DFT results

- BAlNAs in R3m: r²SCAN computed band gap 0.00 eV
- CsRbMg₃SiAs₄ in P2: r2SCAN+rVV10 (remark: doubtful: it includes the strain energy of another functional's geometry) formation energy -0.71 eV per atom